Calculated properties

With HISS, we obtain for BaAu2SnTe3Se [P1] a calculated smallest direct gap of 1.486 eV and a hole mass (harmonic mean over directions) of 0.561 m_e.

Calculations on ZnCdGeSe4 [I-4, no. 82] with r²SCAN (remark: doubtful) yield a hole mass (harmonic mean over directions) of 0.349 m_e.

With EAM (force field), we obtain for Co2NiAl5 [I4mm] (+2.4% uniaxial strain along [100]) an energy relative to the unstrained cell of 4.395 meV/atom and a uniaxial stress, positive in tension of 4.719 GPa.

With r²SCAN, we obtain for PdS5 [C2/m, no. 12] (remark: doubtful: it relaxed to a cell whose proportions differ from the given one's by over 8%) a volume of 20.9 Å³/atom.

Calculations on Mg3S2Se [Imm2, no. 44] with TM yield an energy relative to the Cc order of 0.255 meV/atom.

Calculations on Sn3Pd7 [C2/m, no. 12] (biaxially strained by +3% in the (001) plane) with MN15-L yield a density of states within about 0.2 eV of the Fermi level of 0.376 states/eV per atom.

With PBEsol+SOC, we obtain for FeCo2Ga [Fm-3m] a density of states within about 0.2 eV of the Fermi level of 0.315 states/eV per atom, a largest spin moment on one atom of 2.731 μB and a largest orbital moment on one atom, in size of 0.052 μB.

Calculations on PuIn2 [Fd-3m] with PET-OMat-S (machine-learned potential) yield a shear modulus (Hill average) of 28.88 GPa, a Young's modulus (Hill average) of 72.48 GPa, an elastic constant C11 of 87.99 GPa, an elastic constant C12 of 29.90 GPa, an elastic constant C44 of 28.77 GPa and a Poisson's ratio (Hill average) of 0.255.

Calculations on Cd2AgSbSe4 [Cm, no. 8] with M11 yield a calculated smallest direct gap of 5.805 eV.

Calculations on Pb3Cd2S3Se2 [R-3m, no. 166] with GGA-PBEsol yield a formation energy of -0.52 eV/atom.

With r²SCAN, we obtain for BiSrCs [P4/nmm, no. 129] (under 2 GPa) a volume of 45.4 Å³/atom.

Calculations on RhRu3Ni2Pt2 [I4mm, no. 107] with HISS yield a volume of 13.0 Å³/atom.

With MACE-MPA-0 (machine-learned potential), we obtain for Rb2SiSb2 [Ibam, no. 72] (+1% biaxial strain parallel to (010), zero out-of-plane strain) an energy relative to the unstrained cell of 1.052 meV/atom and a mean in-plane stress, positive in tension of 0.415 GPa.

With HSE, we obtain for WZr8 [I4/mmm, no. 139] a volume of 22.3 Å³/atom.

Calculations on HP1-SiS2 [P21/c, no. 14] (-3.6% strain applied along the [001] axis) with HSE06+D3 yield an electron effective mass of 0.71 m_e.

With r²SCAN+rVV10, we obtain for Ga2Co2Se5 [P-3m1, no. 164] (under 4.5 GPa) a magnetic moment of 0.22 μB/atom.